Simulation summary

Within RPBE//r²SCAN+rVV10, the removal of one surface atom as NH3(g) on (10-10) surface of GaN, capped with one NH2 per top-layer Ga and one H per top-layer N, after uptake of 2.0 HCl per nm² (0.99 nm² surface cell) (remark: not checked against measurements; an upper bound) is found to have a removal energy (at the easiest site found, with any ligands taken from the surface) of 0.43 eV.
Within r2SCAN, titanium-site rhenium in rutile titanium dioxide (total spin moment of 1 μB in the +2 charge state and 2 μB in the +1 charge state, with a metastable structure in the +1 charge state) (remark: depends on the cell's size) is found to have a mass-weighted displacement ΔQ between the charge states (+2/+1) of 1.43 amu^½ Å and a largest displacement of an atom between the charge states (+2/+1) of 0.07 Å.
Within r2SCAN, an O atom (bonded to 2 In and 1 Ga; 2.63 Å from the defect) at interstitial H (charge -1; as a hydroxyl; nearest metals Ga at 2.4 Å, In at 2.5 Å, In at 2.6 Å, Ga at 2.6 Å and Ga at 2.8 Å) in amorphous In-Ga oxide (In:Ga = 1:1) (remark: such values missed their lab check; a learned potential made the glass; it may ionize in a larger cell; metals trap two of the electrons, and in HSE06 such forms are almost never as stable as charge +1; includes a lasting rearrangement of the glass) is found to have a quadrupole coupling C_Q of ¹⁷O of 3.03 MHz and a field-gradient asymmetry η of 0.63.
Within r2SCAN, interstitial silicon (Si_i) diffusion in rhombohedral lanthanum aluminate (space group No. 167) (path: the lowest for long-range travel, charge 0) (remark: rough, as the host's stress is far from linear; depends on the cell's size; a rival form or path lies close; it may have changed its form; not checked against measurements) is found to have a migration barrier at +2% biaxial strain in the (001) plane of 0.700 eV and a migration barrier at +1% strain under uniaxial stress along [100] in the most favourable orientation of 1.330 eV.
an intermediate in the oxidative addition reaction Mo(CH2CHCHCH2)2 + H2 → MoH2(CH2CHCHCH2)2 in the gas phase (spin multiplicity 3, containing both old and new bonds) was studied in ωB97X-D3(BJ), where its H-H distance (bond that the reaction breaks) equals 0.81 Å, its H-H Mayer bond order (bond that the reaction breaks) equals 0.73, its Mo-H distance (shorter bond that the reaction forms) equals 1.95 Å, its Mo-H Mayer bond order (shorter bond that the reaction forms) equals 0.22, its Mo-H distance (longer bond that the reaction forms) equals 1.96 Å and its Mo-H Mayer bond order (longer bond that the reaction forms) equals 0.24.
a single Rh adatom at an A step (with a square microfacet) of Os(0001) was studied in transition-state theory on PBEsol with r²SCAN+rVV10's prefactor (remark: the same calculation in r2SCAN+rVV10 missed its lab check on barriers; the prefactor is assumed, and may be tenfold off), where its rate per path of descending the step by exchange (25 °C) equals 2.5e-10 s⁻¹, its rate per path of descending the step by exchange (100 °C) equals 7.3e-06 s⁻¹, its rate per path of descending the step by exchange (250 °C) equals 0.88 s⁻¹ and its rate per path of descending the step by exchange (400 °C) equals 580 s⁻¹.
Within ωB97M-V/C-PCM//B3LYP-D4, the aqueous oxidation of the Si-Ge bond of SiH2(GeH3)-GeH3 (a cluster model of SiGe) by HO2⁻ (no further explicit waters, etchant at 1 mol/L, multistep oxidation) (remark: this method missed its lab check; with so few waters the separated reactants lie too high, so the etchant seems too reactive) is found to have a Gibbs energy of the reactant complex relative to the separated reactants (25 °C) of 29.0 kJ/mol, a Gibbs energy of the intermediate relative to the separated reactants (adduct, 25 °C) of -48.7 kJ/mol, a Gibbs energy of the second transition state relative to the separated reactants (Ge-O forms, Si-Ge breaks and O-O breaks, 25 °C) of -14.7 kJ/mol and a Gibbs energy of the product complex relative to the separated reactants (25 °C) of -447.3 kJ/mol.
an additional Br atom in a-TaN (in one cell, at the most stable site, with nearby atoms Ta 2.55, N 2.81, N 2.84, N 2.86, Ta 2.86, Ta 2.92, Ta 3.00, Ta 3.06, Ta 3.14 Å away, without zero-point energy) was studied in PBEsol on rescaled r²SCAN geometries (remark: not checked against measurements; a learned potential made the glass), where its solution energy at the most stable site (per atom, from Br2 gas) equals -0.35 eV.
Within r²SCAN+rVV10, the band of the symmetric N-H stretch of hydrogen-bonded NH2 bonded to Si (mixed with the antisymmetric N-H stretch of weakly hydrogen-bonded NH2 bonded to Si; one mode per cell) at the reacting site before the step N-H* + SiMe3(NMe2) → N-SiMe3* + HNMe2 on a-Si3N4 surface (4.3 NH2 nm⁻², 4.3 NH nm⁻²) (cell area 1.2 nm²) (remark: such values missed their lab check in r2SCAN+rVV10; one small patch, and a learned potential made the glass) is found to have a harmonic wavenumber of 3519 cm-1.
Titanium at an interstitial site in hexagonal molybdenum ditelluride (optimal growth conditions for doping, Ti at -1.79 eV on a chemical-potential scale where the pure element is 0) was studied in r²SCAN+rVV10 with HSE06 band edges (remark: a lower state may be missing; not checked against measurements), where its formation energy with Fermi level at valence band top (charge +4) equals 2.19 eV, its formation energy with Fermi level at valence band top (charge +3) equals 1.88 eV, its formation energy with Fermi level at valence band top (charge +2) equals 1.78 eV, its formation energy with Fermi level at valence band top (charge +1) equals 2.55 eV, its formation energy with Fermi level at valence band top (charge 0) equals 2.43 eV and its formation energy with Fermi level at valence band top (charge -1) equals 3.41 eV.
A Sn atom (in C6H18N3Sn; bonded to 3 N, and to Ge of the surface) of the adsorbed product of the step Ge-H* + Sn(NMe2)4 → Ge-Sn(NMe2)3* + HNMe2 on Ge(100)-(2×1), with one H on each dimer atom (coverage 0.78 per nm²) was studied in HSE06 ΔSCF on r²SCAN+rVV10 geometries (remark: not checked against measurements; the product may have lower forms), where its core-level Sn 3d5/2 binding-energy shift (relative to Sn bonded to 4 N in gaseous Sn(NMe2)4) equals -1.41 eV.
HF2⁻ attack, with NH4⁺, on the Si-Si bond of Si(OH)2-Si in water, at an edge site of a ten-atom Si cluster capped with H that models a Si(100) surface (extra explicit H2O: 3, etchant: 1 mol/L, preassociated, mechanism: associative) was studied in PBE0-D3(BJ)/SMD//B3LYP-D4 (remark: this method missed its lab check), where its Gibbs energy of the product complex relative to the separated reactants (25 °C) equals -61.7 kJ/mol.